Calculated properties

According to HSE06+D3(BJ), As incorporated on the Se sublattice (site 6 of 7) in Sn₃GeSSe₇ (P3m1) (1 out of 21) has a calculated widest gap near the Fermi level of 0.329 eV and a calculated gap between filled and empty levels of 0.000 eV.
According to DFT-LDA, a neutral Pt vacancy defect (next to 2 S, 3 Se and 1 Te) in Pt₅S₂Se₆Te₂ (Cm) (30-atom supercell, referenced to the pure elements) (remark: doubtful: it includes the strain energy of another functional's geometry) has a formation energy of 2.42 eV.
At the DFT-LDA level, La₄PSe₂S (I4/mmm) (remark: doubtful: it includes the strain energy of another functional's geometry) shows a formation energy of -2.01 eV per atom.
According to vdW-DF-C09, a neutral Ga-on-Ge antisite in CaRh₃GaGe (calcium rhodium gallium germanide) (P-6m2) (36-atom supercell, referenced to the pure elements) (remark: doubtful: it includes the strain energy of another functional's geometry) has a formation energy of 0.22 eV.
At the r2SCAN meta-GGA level, a neutral O interstitial in Ga6PAs3Sb2 (C222) (24-atom cell) shows a calculated widest gap near the Fermi level of 0.685 eV and a calculated gap between filled and empty levels of 0.685 eV.
At the PET-OMat-S (machine-learned potential) level, a neutral S vacancy defect (next to 1 Be and 3 Zn) in Zn₃Be₂S₃Se₂ (R3m) (40-atom supercell, referenced to the pure elements) shows a formation energy of 3.75 eV.
At the r2SCAN+D3(BJ) level, Cd₄Zn₃S₇ (cadmium zinc sulfide) (Imm2) shows a formation energy of -0.91 eV per atom.
At the HSE06 hybrid DFT level, Ca₂Cu₂Si (calcium copper silicide) (C2/c) shows a density of states within about 0.2 eV of the Fermi level of 0.187 states/eV per atom.
At the r2SCAN meta-GGA level, NbTaAlScO₈ (Cm) shows a mean distance from Al to its 6 nearest neighbours of 1.955 Å and a mean distance from Sc to its 6 nearest neighbours of 2.076 Å.
At the r2SCAN meta-GGA level, a (0 1 0) slab of Ca₃Ir₂Ge₄ (calcium iridium germanide) (C2/m) (d_slab = 8.6 Å) shows a surface energy of 1.03 J/m².
According to r2SCAN meta-GGA, the (001) surface of FeCo4Ni4 (I4/mmm) (5.2 Å film) has a magnetic moment of 1.53 μB per atom.
According to HISS, Sn₈Co₄Rh₄SrBa₃ (I4mm) (remark: doubtful: it includes the strain energy of another functional's geometry) has an energy of mixing from BaRhCoSn2 and SrRhCoSn2 in the P4/nmm structure of 1.434 meV/atom.
At the DFT (PBEsol) level, a (0 0 1) slab of AlNbO₄ (aluminum niobium oxide) (P2/c) (d_slab = 7.3 Å) shows a surface energy of 1.53 J/m².
According to SevenNet-0 (machine-learned potential), Zr incorporated on the Pd sublattice in B2 AlPd (1 out of 16) has a substitution energy of 1.08 eV.
According to HSE06 hybrid DFT, a neutral Si vacancy (next to 6 Ru and 3 Zr) in ZrRuSi (Cc) (36-atom cell, from the pure elements) (remark: doubtful: it includes the strain energy of another functional's geometry) has a formation energy of 3.57 eV.
According to HSE06 hybrid DFT, the (110) surface of CdSnSb2 (I-42d) (13.8 Å film) has a calculated smallest direct gap of 0.920 eV.
At the HSE06 hybrid DFT level, B substituting for C in Ti3AlC2 (P63/mmc) (1 in 16) shows a substitution energy of 1.46 eV.
According to DFT (PBEsol), the (11-20) surface of PbCdSnS3 (P3m1) (8.1 Å film) has a surface energy of 0.31 J/m².
According to r2SCANh, In7GaSe6S2 (P3m1) has a calculated widest gap near the Fermi level of 1.335 eV and a calculated gap between filled and empty levels of 1.335 eV.
According to DFT (PBEsol), a (10-10) slab of ZrNi₃Zn₂ intermetallic (P-3m1) (d_slab = 7.2 Å) has a surface energy of 1.89 J/m².
At the DFT (PBEsol) level, a (10-10) slab of ZrTiGe (zirconium titanium germanide) (P-62m) (d_slab = 18.3 Å) shows a work function of 3.69 eV.
According to r2SCAN meta-GGA, a neutral Hg vacancy defect (site 2 of 3) in Zn₃Hg₃Se₂Te₄ (Pmm2) (24-atom supercell, referenced to the pure elements) has a formation energy of 1.01 eV.
According to rVV10, a neutral S vacancy defect in TaHfSSe₃ (P3m1) (supercell of 24 atoms) has a density of states within about 0.4 eV of the Fermi level of 0.354 states/eV per atom.
At the HSE06 hybrid DFT level, a (0 1 0)-oriented Sc₂Ge₂Se₅ surface (Cm) (d_slab = 8.2 Å) shows a calculated smallest direct gap of 2.221 eV.
At the r2SCAN meta-GGA level, a neutral native N interstitial in Ta₃Nb₂N₅ (tantalum niobium nitride) (P-6m2) (supercell of 40 atoms) shows a largest shift of a host atom of 0.652 Å.
At the DFT (PBEsol) level, a (010) film of Ru₂CuAl₃ intermetallic (thickness ≈ 12 Å, indexed as {110} in the underlying cubic cell) shows a lattice constant a of 3.043 Å, a lattice constant b of 4.120 Å, a mean distance to the nearest neighbour of 2.520 Å and a height between the outermost atoms of 10.79 Å.
At the HSE06 hybrid DFT level, Br substituting for Cl (site 3 of 3) in Pb2PdCl6 (P21/c) (4.17% Br) shows a lattice constant a of 9.532 Å, a lattice constant b of 6.654 Å, a lattice constant c of 7.930 Å, a mean distance from the doped site to its 3 nearest neighbours of 2.987 Å and a change in volume per atom of 0.701 %.
According to r2SCAN meta-GGA, a neutral Ga vacancy defect (6-fold site) in SrZn₃Ga₉ intermetallic (P-1) (supercell of 26 atoms) has a mean outward shift of the defect site's first shell of neighbours of -0.083 Å and a largest shift of a host atom of 0.183 Å.
When GeS2 (phase not stated) is measured, the band gap is 3.4 eV. At the DFT-LDA level, GeS₂ (P4₂/nmc) shows a calculated widest gap near the Fermi level of 1.004 eV and a calculated gap between filled and empty levels of 1.004 eV.
According to rMS-RPBEl, a (0 1 0) slab of TiNbRu₃Al intermetallic (Amm2) (d_slab = 4.3 Å) (remark: doubtful: it includes the strain energy of another functional's geometry) has a surface energy of 2.55 J/m².
According to r2SCAN+D3(BJ)-ATM, As incorporated on the N sublattice in MoNa₅NO₄ (Cmcm) (1 out of 4) has a substitution energy of 1.05 eV.
At the r2SCAN meta-GGA level, a (1 0 0) slab of SrAuP (strontium gold phosphide) (Cmc2₁) (d_slab = 12.0 Å) shows an ionization energy of 4.22 eV.